Relaxed structures from a DFT study of the gas-phase protolysis TiH2CpCl + H2 → TiH3Cp + HCl

They can include metastable forms and fragments. Learned potentials proposed many of the starting structures.

A free molecule (5 C, 1 Cl, 7 H and 1 Ti atoms, singlet), relaxed in ωB97X-D3(BJ):
14
pbc="F F F"
Ti 0.201 -0.952 -0.784
C -1.309 0.32 0.362
H -2.366 0.077 0.256
C -0.564 1.18 -0.489
H -0.952 1.707 -1.36
C 0.78 1.19 -0.035
H 1.607 1.739 -0.483
C 0.862 0.333 1.089
H 1.774 0.078 1.629
C -0.425 -0.2 1.343
H -0.683 -0.899 2.136
Cl -1.002 -1.602 -2.512
H 1.752 -0.675 -1.377
H 0.324 -2.295 0.225

A free molecule (5 C, 8 H and 1 Ti atoms, singlet), relaxed in ωB97X-D3(BJ):
14
pbc="F F F"
Ti -0.93 -0.693 0.566
C 1.199 -0.606 -0.37
H 1.809 -1.508 -0.41
C 1.155 0.319 0.704
H 1.714 0.236 1.636
C 0.219 1.333 0.382
H -0.049 2.183 1.007
C -0.333 1.019 -0.885
H -1.125 1.569 -1.393
C 0.278 -0.172 -1.355
H 0.049 -0.678 -2.292
H -0.238 -2.065 1.309
H -1.711 0.288 1.722
H -2.036 -1.224 -0.62
